{"compound": "clean TiN(100) surface", "system": "surface N atom (bonded to 5 Ti, and to Al of the adsorbate; level with the adsorbate-free surface's top heavy atom) beside the adsorbed product of the step AlEt3 → AlEt2* + Et*, θ = 0.86 nm⁻²", "method": "RPBE ΔSCF on r2SCAN+rVV10 geometries", "remark": "its lab check passed, but had no case like this; the product may have lower forms", "N 1s core-level binding energy relative to E_F (calibrated against one experimental peak) [eV]": 397.16, "N 1s BE shift from the substrate signal [eV]": -0.06}
{"compound": "hydroxylated β-Ga₂O₃(010) surface with 5.8 terminal and 5.8 bridging OH groups per nm²", "system": "N atom (in C4H13N2OSn; bonded to 2 C and Sn, and to Ga of the surface) of the adsorbed product of the step O-Sn(NMe2)3* + H2O → O-Sn(NMe2)2(OH)* + HNMe2 (earlier: Sn(NMe2)4 binds at O-H and loses NMe2 as HNMe2), θ = 0.73 nm⁻²", "method": "r2SCAN ΔSCF on r2SCAN+rVV10 geometries", "remark": "its lab check passed, but had no case like this; the product may have lower forms", "N 1s binding energy (referenced to the vacuum level of the adsorbate-free surface, calibrated to one measured line) [eV]": 403.80}
{"compound": "bare β-Si3N4(0001)", "system": "N atom (in C10H29N5Ta; bonded to 2 C and Ta; N-C 1.45 to 1.46 Å, N-Ta 1.99 Å) of reacted Ta(NMe2)5 (split into C8H23N4Ta (on N and Si), H (on N) and C2H6N (on Si)), coverage 0.67 per nm²", "method": "HSE06 ΔSCF on r2SCAN+rVV10 geometries", "remark": "its lab check passed, but had no case like this; the surface is metastable, as it has a lower form; other products may be lower", "N 1s binding energy (referenced to the vacuum level of the adsorbate-free surface, calibrated to one measured line) [eV]": 404.49, "N 1s BE shift from the substrate signal [eV]": 1.84}
{"compound": "bare anatase TiO2(101)", "system": "N atom (bonded to H and 2 C, and to Ti of the surface) of intact adsorbed HNMe2, coverage 0.86 per nm²", "method": "r2SCAN ΔSCF on r2SCAN+rVV10 geometries", "N 1s binding energy (referenced to the vacuum level of the adsorbate-free surface, calibrated to one measured line) [eV]": 405.41}